Relaxed structures from a DFT study of the reaction O-H* + SiH3(NiPr2) → O-SiH3* + HNiPr2 (first ligand exchange) on hydroxylated bixbyite Y2O3(111), with 3.1 bridging OH per nm²

They can include metastable forms and reference structures, such as a clean host or a free molecule. Learned potentials proposed many of the starting structures, and made any amorphous part.

A slab (C6H29NO78SiY48), relaxed in r2SCAN+rVV10 with the first 49 atoms held:
163
Lattice="14.9658 0 0 -7.4829 12.9608 0 0 0 30" pbc="T T F"
H -1.825 3.313 6.002
H 5.525 9.718 6.001
H -3.696 12.884 6
H 0.259 6.599 6.153
H -1.896 9.438 6.152
H 1.63 9.884 6.155
O -1.912 3.443 6.949
O 5.454 9.577 6.948
O -3.539 12.894 6.947
O 0.044 6.606 7.089
O -1.782 9.615 7.089
O 1.737 9.692 7.09
O 3.625 6.319 7.573
O -3.821 6.657 7.573
O 0.195 12.936 7.573
O 10.947 0.073 7.771
O 9.253 3.141 7.771
O 2.074 3.438 7.77
O 5.58 3.372 7.772
O 7.615 6.438 7.772
O 9.425 9.44 7.77
Y -1.958 5.545 8.085
Y 3.656 8.487 8.086
Y -1.699 11.879 8.085
Y 3.739 2.058 8.239
Y 7.326 2.067 8.162
Y 11.31 2.204 8.24
Y 9.509 5.306 8.162
Y 5.612 5.577 8.162
Y 7.398 8.688 8.24
Y 1.765 5.472 8.427
Y -0.001 8.637 8.361
Y -3.624 8.691 8.426
Y 1.857 11.748 8.427
Y 0.221 2.395 8.503
Y -5.519 11.567 8.505
Y 5.295 11.95 8.504
O 1.839 0.818 8.775
O 13.335 1.179 8.775
O 7.274 10.954 8.776
O 5.481 0.798 9.087
O 11.531 4.343 9.086
O -0.263 4.528 9.118
O 5.435 7.81 9.087
O 3.69 10.464 9.118
O -3.429 10.92 9.118
O -1.657 7.545 9.301
O 1.773 7.75 9.302
O -0.12 10.617 9.302
O 7.571 2.29 10.314
O 5.713 5.232 10.3
O 9.168 5.395 10.303
O 11.025 1.922 10.477
O 3.652 2.43 10.472
O 7.779 8.588 10.477
O 2.041 5.15 10.641
O 1.98 12.144 10.624
O 0.228 2.155 10.736
O -4.025 8.621 10.653
O -5.731 11.679 10.734
O 5.481 12.078 10.738
Y 2.096 0.945 11.109
Y 13.094 1.347 11.121
Y 7.247 10.667 11.109
Y 5.623 1.321 11.199
Y 10.992 4.191 11.188
Y 5.834 7.417 11.189
Y 0 4.334 11.346
Y -3.727 10.795 11.341
Y 3.717 10.804 11.346
Y 7.485 4.314 11.36
Y 0.198 10.933 11.428
Y 9.139 1.214 11.486
Y 3.977 4.429 11.467
Y 1.872 7.269 11.538
Y 9.343 7.299 11.485
Y -2.106 7.691 11.557
O -0.23 6.503 11.921
O 4.019 0.023 11.996
O 12.933 3.475 12.007
O 5.469 9.466 11.994
O 1.863 9.552 11.961
O -1.707 9.935 12.01
O 11.297 6.185 12.173
O 3.954 6.675 12.157
O -0.274 12.946 12.228
O 5.797 3.203 12.387
O 9.273 3.394 12.39
O 7.386 6.327 12.386
O 13.176 0.868 13.35
O 1.631 1.105 13.345
O 7.594 10.983 13.35
O -4.126 10.676 13.525
O 9.527 0.854 13.57
O 0.273 4.161 13.562
O 3.45 4.239 13.558
O 9.457 7.841 13.582
O 3.751 11.11 13.574
O 1.709 7.361 13.806
O -1.918 7.777 13.812
Y -1.753 3.171 14.219
Y -0.238 6.309 14.204
Y 2.288 9.486 14.198
Y 5.65 9.872 14.209
Y -3.891 12.909 14.198
Y 14.949 0.008 14.295
Y -2.158 9.94 14.308
Y 3.681 6.353 14.42
Y -3.764 6.561 14.415
Y 7.565 0.051 14.508
Y 9.366 3.063 14.546
Y 5.434 3.307 14.537
Y 7.63 6.568 14.541
Y 11.281 0.156 14.61
Y 1.946 3.088 14.587
Y 9.137 9.726 14.585
O 0.159 10.16 14.741
O -1.935 12.154 14.746
O 4.113 8.481 14.811
O 7.341 2.185 14.938
O -2.085 5.2 14.867
O 9.37 5.258 14.919
O 5.732 5.449 14.913
O 3.803 1.95 15.102
O 11.353 2.336 15.078
O 7.269 8.667 15.101
O -0.052 2.033 15.565
O 5.735 11.905 15.57
O -5.712 11.984 15.567
O 2.043 5.141 15.748
O -3.948 8.734 15.657
O 1.935 12.344 15.764
H -0.117 7.901 16.235
H 1.667 9.131 16.261
Si 0.121 9.445 16.276
H -1.453 9.615 16.384
H -0.276 2.051 16.499
H 5.817 11.709 16.507
H 1.723 11.791 16.528
H -5.603 12.182 16.501
H -3.615 8.785 16.558
H 1.896 5.346 16.675
H -1.342 11.475 17.319
H 3.166 10.119 17.596
N 0.352 10.382 17.741
H 7.897 0.137 17.939
H 1.779 7.969 18.166
C -0.73 11.268 18.204
H 2.723 11.644 18.394
C 2.745 10.558 18.504
C -0.204 12.614 18.699
H -2.052 9.678 18.842
C 1.342 10.008 18.775
H 6.445 0.319 18.933
C 1.391 8.502 19.036
C -1.64 10.608 19.24
H 0.393 8.118 19.257
H 3.413 10.316 19.335
H -2.468 11.269 19.507
H 0.399 12.512 19.606
H 1.002 10.473 19.705
H 2.043 8.281 19.884
H -1.1 10.372 20.161

A slab (C6H29NO78SiY48), relaxed in r2SCAN+rVV10 with the first 49 atoms held:
163
Lattice="14.9658 0 0 -7.4829 12.9608 0 0 0 30" pbc="T T F"
H -1.825 3.313 6.002
H 5.525 9.718 6.001
H -3.696 12.884 6
H 0.259 6.599 6.153
H -1.896 9.438 6.152
H 1.63 9.884 6.155
O -1.912 3.443 6.949
O 5.454 9.577 6.948
O -3.539 12.894 6.947
O 0.044 6.606 7.089
O -1.782 9.615 7.089
O 1.737 9.692 7.09
O 3.625 6.319 7.573
O -3.821 6.657 7.573
O 0.195 12.936 7.573
O 10.947 0.073 7.771
O 9.253 3.141 7.771
O 2.074 3.438 7.77
O 5.58 3.372 7.772
O 7.615 6.438 7.772
O 9.425 9.44 7.77
Y -1.958 5.545 8.085
Y 3.656 8.487 8.086
Y -1.699 11.879 8.085
Y 3.739 2.058 8.239
Y 7.326 2.067 8.162
Y 11.31 2.204 8.24
Y 9.509 5.306 8.162
Y 5.612 5.577 8.162
Y 7.398 8.688 8.24
Y 1.765 5.472 8.427
Y -0.001 8.637 8.361
Y -3.624 8.691 8.426
Y 1.857 11.748 8.427
Y 0.221 2.395 8.503
Y -5.519 11.567 8.505
Y 5.295 11.95 8.504
O 1.839 0.818 8.775
O 13.335 1.179 8.775
O 7.274 10.954 8.776
O 5.481 0.798 9.087
O 11.531 4.343 9.086
O -0.263 4.528 9.118
O 5.435 7.81 9.087
O 3.69 10.464 9.118
O -3.429 10.92 9.118
O -1.657 7.545 9.301
O 1.773 7.75 9.302
O -0.12 10.617 9.302
O 7.572 2.29 10.314
O 5.714 5.233 10.301
O 9.169 5.395 10.305
O 11.024 1.922 10.478
O 3.652 2.431 10.471
O 7.779 8.587 10.478
O 2.041 5.15 10.641
O 1.982 12.145 10.624
O 0.227 2.156 10.734
O -4.024 8.62 10.653
O -5.732 11.677 10.734
O 5.481 12.078 10.739
Y 2.095 0.946 11.105
Y 13.094 1.347 11.12
Y 7.247 10.666 11.109
Y 5.625 1.318 11.201
Y 10.99 4.189 11.188
Y 5.835 7.417 11.189
Y 0 4.334 11.345
Y -3.726 10.794 11.341
Y 3.717 10.806 11.345
Y 7.485 4.312 11.361
Y 0.196 10.938 11.427
Y 9.136 1.212 11.493
Y 3.978 4.427 11.468
Y 1.872 7.268 11.535
Y 9.344 7.299 11.488
Y -2.105 7.692 11.557
O -0.231 6.503 11.92
O 4.013 0.021 11.986
O 12.934 3.477 12.006
O 5.468 9.466 11.996
O 1.86 9.553 11.955
O -1.705 9.936 12.014
O 11.298 6.185 12.175
O 3.954 6.676 12.158
O -0.268 12.948 12.229
O 5.797 3.202 12.388
O 9.271 3.39 12.394
O 7.387 6.327 12.387
O 13.18 0.87 13.349
O 1.628 1.108 13.34
O 7.596 10.982 13.351
O -4.124 10.668 13.525
O 9.525 0.844 13.578
O 0.274 4.163 13.561
O 3.45 4.24 13.559
O 9.46 7.839 13.586
O 3.749 11.112 13.576
O 1.707 7.363 13.802
O -1.915 7.783 13.811
Y -1.751 3.173 14.216
Y -0.238 6.31 14.203
Y 2.285 9.486 14.186
Y 5.649 9.871 14.21
Y -3.9 12.912 14.185
Y 14.95 0.008 14.294
Y -2.15 9.949 14.311
Y 3.681 6.352 14.419
Y -3.761 6.561 14.414
Y 7.575 0.033 14.528
Y 5.435 3.3 14.538
Y 7.631 6.566 14.542
Y 11.289 0.161 14.612
Y 1.946 3.09 14.587
Y 9.363 3.059 14.55
Y 9.138 9.726 14.586
O -1.943 12.162 14.689
O 4.109 8.483 14.814
O 0.179 10.239 14.77
O 7.34 2.176 14.943
O -2.082 5.203 14.867
O 9.372 5.257 14.921
O 5.731 5.446 14.913
O 3.799 1.948 15.101
O 11.355 2.342 15.071
O 7.27 8.666 15.101
O -0.052 2.034 15.564
O 5.738 11.905 15.57
O -5.711 11.984 15.565
O 2.034 5.149 15.747
O -3.927 8.748 15.661
O 1.972 12.387 15.814
H -0.201 7.959 16.192
H 1.654 9.092 16.193
Si 0.136 9.479 16.295
H -1.407 9.779 16.439
H -0.275 2.051 16.499
H 5.818 11.709 16.508
H -5.596 12.187 16.497
H -3.624 8.781 16.573
H 1.812 11.836 16.59
H 1.896 5.349 16.676
H -1.516 11.952 16.993
H 3.306 10.026 17.39
H -0.088 12.864 17.53
H 2.103 7.744 17.698
N 0.513 10.188 17.856
C -0.924 12.239 17.863
C 2.964 10.28 18.396
H -2.209 9.851 18.522
H 2.892 11.368 18.482
H -1.554 12.86 18.504
C -0.403 11.038 18.643
C 1.724 8.1 18.658
C 1.611 9.626 18.687
H 0.752 7.638 18.84
H 3.72 9.933 19.105
C -1.539 10.243 19.289
H 2.415 7.768 19.437
H 0.206 11.449 19.459
H 1.35 9.882 19.72
H -1.144 9.399 19.858
H -2.122 10.87 19.97

A slab (C6H29NO78SiY48), relaxed in r2SCAN+rVV10 with the first 49 atoms held:
163
Lattice="14.9658 0 0 -7.4829 12.9608 0 0 0 30" pbc="T T F"
H -1.825 3.313 6.002
H 5.525 9.718 6.001
H -3.696 12.884 6
H 0.259 6.599 6.153
H -1.896 9.438 6.152
H 1.63 9.884 6.155
O -1.912 3.443 6.949
O 5.454 9.577 6.948
O -3.539 12.894 6.947
O 0.044 6.606 7.089
O -1.782 9.615 7.089
O 1.737 9.692 7.09
O 3.625 6.319 7.573
O -3.821 6.657 7.573
O 0.195 12.936 7.573
O 10.947 0.073 7.771
O 9.253 3.141 7.771
O 2.074 3.438 7.77
O 5.58 3.372 7.772
O 7.615 6.438 7.772
O 9.425 9.44 7.77
Y -1.958 5.545 8.085
Y 3.656 8.487 8.086
Y -1.699 11.879 8.085
Y 3.739 2.058 8.239
Y 7.326 2.067 8.162
Y 11.31 2.204 8.24
Y 9.509 5.306 8.162
Y 5.612 5.577 8.162
Y 7.398 8.688 8.24
Y 1.765 5.472 8.427
Y -0.001 8.637 8.361
Y -3.624 8.691 8.426
Y 1.857 11.748 8.427
Y 0.221 2.395 8.503
Y -5.519 11.567 8.505
Y 5.295 11.95 8.504
O 1.839 0.818 8.775
O 13.335 1.179 8.775
O 7.274 10.954 8.776
O 5.481 0.798 9.087
O 11.531 4.343 9.086
O -0.263 4.528 9.118
O 5.435 7.81 9.087
O 3.69 10.464 9.118
O -3.429 10.92 9.118
O -1.657 7.545 9.301
O 1.773 7.75 9.302
O -0.12 10.617 9.302
O 7.572 2.289 10.314
O 5.713 5.233 10.3
O 9.168 5.395 10.303
O 11.025 1.922 10.477
O 3.652 2.429 10.471
O 7.779 8.588 10.477
O 2.04 5.151 10.642
O 1.981 12.144 10.625
O 0.228 2.155 10.736
O -4.025 8.621 10.653
O -5.731 11.678 10.734
O 5.481 12.078 10.739
Y 2.096 0.945 11.109
Y 13.094 1.346 11.121
Y 7.247 10.667 11.108
Y 5.623 1.321 11.198
Y 10.992 4.191 11.188
Y 5.834 7.418 11.189
Y 0 4.334 11.346
Y -3.727 10.795 11.341
Y 3.717 10.804 11.347
Y 7.485 4.314 11.359
Y 0.198 10.932 11.428
Y 9.139 1.214 11.486
Y 3.977 4.429 11.466
Y 1.872 7.27 11.54
Y 9.343 7.299 11.486
Y -2.106 7.691 11.556
O -0.231 6.503 11.921
O 4.019 0.022 11.995
O 12.933 3.475 12.007
O 5.47 9.467 11.993
O 1.863 9.553 11.965
O -1.707 9.934 12.009
O 11.297 6.185 12.174
O 3.953 6.675 12.156
O -0.273 12.946 12.228
O 5.798 3.203 12.387
O 9.273 3.393 12.391
O 7.386 6.327 12.386
O 1.631 1.104 13.343
O 7.595 10.984 13.35
O 13.175 0.868 13.35
O -4.126 10.676 13.524
O 9.527 0.853 13.571
O 0.272 4.162 13.562
O 3.449 4.239 13.555
O 9.457 7.841 13.582
O 3.752 11.111 13.576
O 1.707 7.361 13.81
O -1.917 7.777 13.813
Y -1.753 3.171 14.219
Y -0.24 6.308 14.203
Y 2.29 9.486 14.205
Y 5.652 9.872 14.207
Y -3.893 12.909 14.196
Y 14.949 0.008 14.295
Y -2.159 9.94 14.308
Y 3.68 6.351 14.419
Y -3.764 6.561 14.415
Y 7.565 0.052 14.506
Y 9.366 3.064 14.547
Y 5.433 3.306 14.536
Y 7.63 6.569 14.541
Y 11.282 0.157 14.61
Y 1.947 3.088 14.586
Y 9.137 9.726 14.584
O 0.157 10.154 14.746
O -1.935 12.155 14.741
O 4.117 8.478 14.802
O 7.341 2.184 14.938
O -2.086 5.2 14.867
O 9.37 5.259 14.919
O 5.732 5.448 14.912
O 3.802 1.95 15.099
O 11.352 2.336 15.078
O 7.27 8.667 15.1
O -0.052 2.034 15.564
O 5.735 11.906 15.57
O -5.712 11.984 15.567
O 2.049 5.136 15.749
O -3.947 8.736 15.656
O 1.933 12.34 15.767
H -0.127 7.906 16.27
H 1.669 9.131 16.274
Si 0.114 9.449 16.285
H -1.458 9.628 16.38
H -0.275 2.051 16.499
H 5.827 11.712 16.507
H 1.724 11.796 16.537
H -5.598 12.178 16.501
H -3.614 8.792 16.556
H 1.902 5.346 16.674
H -1.153 11.627 17.163
N 0.35 10.377 17.756
H 3.08 10.922 17.808
H 8.105 0.142 18.061
C -0.687 11.358 18.119
H 1.748 8.98 18.306
H -2.142 9.833 18.637
C 1.377 9.927 18.713
C -0.141 12.66 18.705
H 6.525 0.419 18.804
C 2.607 10.841 18.79
H -2.692 11.494 18.917
C -1.834 10.819 18.987
H 2.359 11.845 19.137
H 3.344 10.418 19.478
H 0.288 12.518 19.698
H -1.564 10.739 20.04
H -0.001 8.932 20.069
C 0.852 9.609 20.113
H 1.642 9.127 20.694
H 0.552 10.507 20.654

A slab (C6H29NO78SiY48), relaxed in r2SCAN+rVV10 with the first 49 atoms held:
163
Lattice="14.9658 0 0 -7.4829 12.9608 0 0 0 30" pbc="T T F"
H -1.825 3.313 6.002
H 5.525 9.718 6.001
H -3.696 12.884 6
H 0.259 6.599 6.153
H -1.896 9.438 6.152
H 1.63 9.884 6.155
O -1.912 3.443 6.949
O 5.454 9.578 6.948
O -3.539 12.894 6.947
O 0.044 6.606 7.089
O -1.782 9.615 7.089
O 1.737 9.692 7.09
O 3.625 6.319 7.573
O -3.821 6.657 7.573
O 0.195 12.936 7.573
O 10.947 0.073 7.771
O 9.253 3.142 7.771
O 2.074 3.438 7.77
O 5.58 3.372 7.772
O 7.615 6.438 7.772
O 9.425 9.44 7.77
Y -1.958 5.546 8.085
Y 3.656 8.487 8.086
Y -1.699 11.879 8.085
Y 3.739 2.058 8.239
Y 7.326 2.067 8.162
Y 11.31 2.204 8.24
Y 9.509 5.306 8.162
Y 5.612 5.577 8.162
Y 7.398 8.688 8.24
Y 1.765 5.472 8.426
Y -0.001 8.637 8.362
Y -3.624 8.691 8.426
Y 1.857 11.748 8.427
Y 0.221 2.395 8.503
Y -5.519 11.567 8.505
Y 5.295 11.95 8.504
O 1.839 0.818 8.775
O 13.334 1.179 8.775
O 7.274 10.954 8.776
O 5.481 0.798 9.087
O 11.531 4.343 9.086
O -0.264 4.528 9.118
O 5.435 7.81 9.087
O 3.69 10.464 9.118
O -3.429 10.92 9.118
O -1.657 7.545 9.301
O 1.773 7.75 9.302
O -0.12 10.617 9.302
O 7.57 2.315 10.307
O 5.699 5.243 10.306
O 9.171 5.392 10.303
O 11.03 1.925 10.475
O 3.637 2.44 10.481
O 7.778 8.582 10.475
O 2.042 5.159 10.644
O -4.041 8.605 10.639
O 1.983 12.155 10.643
O 0.235 2.14 10.739
O -5.728 11.683 10.737
O 5.502 12.079 10.733
Y 2.102 0.941 11.109
Y 13.094 1.337 11.116
Y 7.25 10.663 11.114
Y 5.617 1.352 11.189
Y 10.999 4.191 11.187
Y 5.836 7.422 11.188
Y 0.009 4.32 11.326
Y -3.736 10.777 11.325
Y 3.725 10.798 11.327
Y 7.482 4.321 11.359
Y 9.135 1.224 11.475
Y 3.967 4.45 11.487
Y 1.869 7.306 11.546
Y 9.342 7.291 11.478
Y -2.104 7.664 11.525
Y 0.212 10.943 11.54
O -0.225 6.477 11.918
O 1.955 9.535 11.925
O -1.751 9.879 11.886
O 4.038 0.018 12.033
O 12.935 3.464 12.011
O 5.489 9.46 12.004
O 7.179 0.081 12.206
O 11.313 6.184 12.181
O 3.939 6.707 12.187
O 5.777 3.241 12.382
O 9.282 3.395 12.382
O 7.386 6.329 12.388
O 7.625 10.984 13.347
O 13.19 0.856 13.357
O 1.668 1.075 13.369
O 0.286 4.109 13.533
O 3.78 11.139 13.524
O 9.558 0.842 13.576
O 3.434 4.289 13.59
O 9.472 7.841 13.564
O -4.012 10.67 13.553
O 1.634 7.467 13.848
O 0.146 10.685 13.843
O -1.841 7.783 13.852
Y -1.967 9.938 14.144
Y -1.753 3.148 14.219
Y -0.198 6.232 14.164
Y 2.155 9.691 14.184
Y 5.617 9.854 14.211
Y -3.915 12.912 14.207
Y 7.477 12.946 14.304
Y 7.671 0.008 14.42
Y 3.641 6.449 14.423
Y -3.751 6.568 14.434
Y 9.381 3.079 14.534
Y 5.457 3.349 14.531
Y 7.638 6.578 14.54
Y 11.326 0.129 14.597
Y 1.959 3.086 14.581
Y 9.178 9.708 14.576
O 7.369 2.231 14.853
O -2.066 5.186 14.866
O 9.387 5.268 14.915
O 5.703 5.513 14.916
O 3.997 8.585 14.869
O 3.836 1.949 15.07
O 11.364 2.304 15.097
O 7.275 8.673 15.081
O -1.957 12.097 15.101
O -0.035 2.029 15.565
O 2.04 11.909 15.606
O 5.749 11.892 15.57
O -5.688 11.979 15.561
O 1.875 5.21 15.699
O -4.028 8.606 15.698
H 0.132 8.878 16.089
H -1.743 10.195 16.376
H 1.601 11.66 16.435
H -0.262 2.039 16.499
H 5.835 11.677 16.502
H -5.525 12.144 16.494
H 1.788 5.346 16.646
H -3.689 8.775 16.581
H 6.912 0.028 16.678
Si -1.417 11.686 16.726
H 1.729 9.119 16.867
C 0.7 8.775 17.022
H 0.749 7.71 17.27
H -2.592 12.041 17.593
H -1.881 8.586 17.743
N -0.078 11.008 17.768
C 0.027 9.586 18.135
H 2.564 11.692 18.17
H 0.381 12.92 18.358
C -1.27 8.897 18.591
C 0.477 11.917 18.788
H 0.704 9.531 18.992
C 1.965 11.698 19.082
H -1.037 8.002 19.173
H -1.865 9.565 19.215
H 2.149 10.761 19.614
H 2.334 12.504 19.721
H -1.375 12.105 19.909
C -0.319 11.904 20.097
H -0.238 10.935 20.597
H 0.058 12.662 20.788

A slab (H14O78SiY48), relaxed in r2SCAN+rVV10 with the first 49 atoms held:
141
Lattice="14.9658 0 0 -7.4829 12.9608 0 0 0 30" pbc="T T F"
H -1.825 3.313 6.002
H 5.525 9.718 6.001
H -3.696 12.884 6
H 0.259 6.599 6.153
H -1.896 9.438 6.152
H 1.63 9.884 6.155
O -1.912 3.443 6.949
O 5.454 9.578 6.948
O -3.539 12.894 6.947
O 0.044 6.606 7.089
O -1.782 9.615 7.089
O 1.737 9.692 7.09
O 3.625 6.319 7.573
O -3.821 6.657 7.573
O 0.195 12.936 7.573
O 10.947 0.073 7.771
O 9.253 3.142 7.771
O 2.074 3.438 7.77
O 5.58 3.372 7.772
O 7.615 6.438 7.772
O 9.425 9.44 7.77
Y -1.958 5.546 8.085
Y 3.656 8.487 8.086
Y -1.699 11.879 8.085
Y 3.739 2.058 8.239
Y 7.326 2.067 8.162
Y 11.31 2.204 8.24
Y 9.509 5.306 8.162
Y 5.612 5.577 8.162
Y 7.398 8.688 8.24
Y 1.765 5.472 8.426
Y -0.001 8.637 8.362
Y -3.624 8.691 8.426
Y 1.857 11.748 8.427
Y 0.221 2.395 8.503
Y -5.519 11.567 8.505
Y 5.295 11.95 8.504
O 1.839 0.818 8.775
O 13.334 1.179 8.775
O 7.274 10.954 8.776
O 5.481 0.798 9.087
O 11.531 4.343 9.086
O -0.264 4.528 9.118
O 5.435 7.81 9.087
O 3.69 10.464 9.118
O -3.429 10.92 9.118
O -1.657 7.545 9.301
O 1.773 7.75 9.302
O -0.12 10.617 9.302
O 7.568 2.315 10.306
O 5.695 5.241 10.308
O 9.169 5.391 10.305
O 11.029 1.927 10.474
O 3.637 2.44 10.479
O 7.777 8.58 10.475
O 2.037 5.159 10.647
O -4.04 8.608 10.646
O 2 12.154 10.637
O 0.23 2.15 10.735
O -5.733 11.679 10.738
O 5.509 12.081 10.733
Y 2.1 0.943 11.114
Y 13.096 1.342 11.112
Y 7.253 10.662 11.111
Y 5.614 1.337 11.19
Y 10.992 4.188 11.185
Y 5.83 7.419 11.19
Y -0.002 4.324 11.328
Y -3.743 10.785 11.334
Y 3.741 10.801 11.322
Y 7.477 4.314 11.359
Y 9.132 1.221 11.479
Y 3.966 4.44 11.488
Y 1.868 7.293 11.54
Y 9.336 7.291 11.477
Y -2.114 7.689 11.541
Y 0.246 10.947 11.518
O -0.242 6.493 11.926
O 1.984 9.518 11.905
O -1.731 9.911 11.888
O 4.022 0.011 12.013
O 12.93 3.468 12.008
O 5.491 9.459 12.006
O 7.196 0.068 12.177
O 11.312 6.188 12.181
O 3.934 6.703 12.19
O 5.779 3.227 12.392
O 9.272 3.391 12.385
O 7.378 6.327 12.387
O 13.191 0.861 13.349
O 7.626 10.974 13.35
O 1.642 1.101 13.352
O 0.269 4.129 13.536
O 3.777 11.134 13.529
O 9.547 0.835 13.575
O 3.429 4.283 13.585
O 9.458 7.83 13.569
O -4.017 10.627 13.569
O 0.231 10.676 13.829
O 1.626 7.469 13.858
O -1.878 7.831 13.9
Y 2.19 9.657 14.145
Y -1.889 10.059 14.114
Y -1.759 3.151 14.215
Y -0.226 6.247 14.161
Y 5.624 9.854 14.213
Y -3.868 12.897 14.223
Y 7.486 12.953 14.293
Y 3.643 6.427 14.426
Y -3.776 6.551 14.415
Y 0.104 12.93 14.417
Y 9.36 3.049 14.538
Y 5.445 3.326 14.543
Y 7.627 6.565 14.54
Y 11.323 0.145 14.574
Y 1.948 3.082 14.576
Y 9.159 9.704 14.571
O -1.927 12.181 14.84
O 7.353 2.201 14.917
O -2.084 5.191 14.856
O 9.373 5.252 14.906
O 5.695 5.494 14.921
O 4.012 8.567 14.868
O 3.805 1.965 15.096
O 11.358 2.31 15.096
O 7.266 8.663 15.083
O -0.048 2.027 15.563
O 5.746 11.896 15.563
O -5.694 11.963 15.565
O 1.877 5.212 15.701
O 2.029 11.997 15.699
O -4.155 8.528 15.867
H -0.279 2.039 16.496
H 5.849 11.69 16.495
H -5.573 12.136 16.503
H -1.916 9.564 16.589
H 1.956 11.861 16.647
H 1.795 5.338 16.65
Si -3.179 8.888 17.091
H -2.692 7.695 17.838
H -3.767 9.855 18.06

A slab (H14O78SiY48), relaxed in r2SCAN+rVV10 with the first 49 atoms held:
141
Lattice="14.9658 0 0 -7.4829 12.9608 0 0 0 30" pbc="T T F"
H -1.825 3.313 6.002
H 5.525 9.718 6.001
H -3.696 12.884 6
H 0.259 6.599 6.153
H -1.896 9.438 6.152
H 1.63 9.884 6.155
O -1.912 3.443 6.949
O 5.454 9.577 6.948
O -3.539 12.894 6.947
O 0.044 6.606 7.089
O -1.782 9.615 7.089
O 1.737 9.692 7.09
O 3.625 6.319 7.573
O -3.821 6.657 7.573
O 0.195 12.936 7.573
O 10.947 0.073 7.771
O 9.253 3.141 7.771
O 2.074 3.438 7.77
O 5.58 3.372 7.772
O 7.615 6.438 7.772
O 9.425 9.44 7.77
Y -1.958 5.545 8.085
Y 3.656 8.487 8.086
Y -1.699 11.879 8.085
Y 3.739 2.058 8.239
Y 7.326 2.067 8.162
Y 11.31 2.204 8.24
Y 9.509 5.306 8.162
Y 5.612 5.577 8.162
Y 7.398 8.688 8.24
Y 1.765 5.472 8.427
Y -0.001 8.637 8.361
Y -3.624 8.691 8.426
Y 1.857 11.748 8.427
Y 0.221 2.395 8.503
Y -5.519 11.567 8.505
Y 5.295 11.95 8.504
O 1.839 0.818 8.775
O 13.335 1.179 8.775
O 7.274 10.954 8.776
O 5.481 0.798 9.087
O 11.531 4.343 9.086
O -0.263 4.528 9.118
O 5.435 7.81 9.087
O 3.69 10.464 9.118
O -3.429 10.92 9.118
O -1.657 7.545 9.301
O 1.773 7.75 9.302
O -0.12 10.617 9.302
O 7.572 2.309 10.311
O 5.708 5.235 10.304
O 9.171 5.402 10.307
O 11.022 1.925 10.472
O 3.637 2.442 10.468
O 7.787 8.579 10.473
O 2.034 5.152 10.642
O 1.985 12.147 10.64
O 0.217 2.147 10.731
O -4.021 8.618 10.655
O -5.729 11.676 10.733
O 5.498 12.073 10.729
Y 2.086 0.942 11.104
Y 13.083 1.335 11.127
Y 7.258 10.66 11.105
Y 5.601 1.343 11.182
Y 10.995 4.198 11.186
Y 5.84 7.415 11.187
Y -0.013 4.316 11.332
Y -3.718 10.796 11.342
Y 3.739 10.798 11.319
Y 7.484 4.319 11.365
Y 9.141 1.226 11.476
Y 3.966 4.438 11.471
Y 1.865 7.276 11.534
Y 9.351 7.302 11.494
Y 0.212 10.934 11.496
Y -2.096 7.699 11.558
O -0.231 6.482 11.917
O 1.917 9.54 11.934
O 4.004 0.032 11.988
O 12.917 3.459 12.015
O 5.493 9.453 11.987
O -1.711 9.925 11.991
O 7.186 0.039 12.172
O 11.314 6.193 12.184
O 3.942 6.689 12.165
O 5.78 3.221 12.389
O 9.282 3.402 12.391
O 7.391 6.331 12.396
O 1.597 1.103 13.336
O 7.61 10.973 13.35
O 13.135 0.845 13.356
O 0.248 4.118 13.537
O -4.096 10.661 13.53
O 3.823 11.108 13.516
O 9.493 0.866 13.587
O 3.419 4.265 13.565
O 9.477 7.839 13.595
O 1.669 7.408 13.828
O -1.861 7.781 13.845
Y -1.795 3.119 14.227
Y -0.22 6.236 14.165
Y 2.318 9.557 14.153
Y 5.675 9.857 14.199
Y -3.926 12.911 14.189
Y -2.083 9.967 14.309
O 0.18 10.562 14.261
Y 7.43 12.958 14.291
Y 7.486 0.144 14.39
Y 3.653 6.382 14.412
Y -3.738 6.574 14.42
Y 9.378 3.085 14.55
Y 5.407 3.343 14.536
Y 7.639 6.57 14.549
Y 11.182 0.052 14.649
Y 1.919 3.075 14.571
Y 9.166 9.73 14.59
O -1.982 12.207 14.712
O 4.097 8.506 14.812
O 7.337 2.273 14.918
O -2.089 5.172 14.863
O 9.394 5.276 14.932
O 5.703 5.486 14.914
O 3.779 1.968 15.087
O 11.324 2.262 15.121
O 7.292 8.664 15.11
O -0.072 2.023 15.563
O 1.868 11.775 15.553
O 5.714 11.876 15.57
O -5.734 11.984 15.565
O 1.893 5.185 15.699
O -3.877 8.772 15.677
Si 0.521 10.764 15.947
H -0.812 9.84 16.255
H 1.36 9.565 16.397
H -0.299 2.03 16.497
H 5.822 11.67 16.502
H -5.61 12.186 16.496
H 1.811 5.327 16.646
H -3.639 8.784 16.608
H -0.132 11.831 16.791
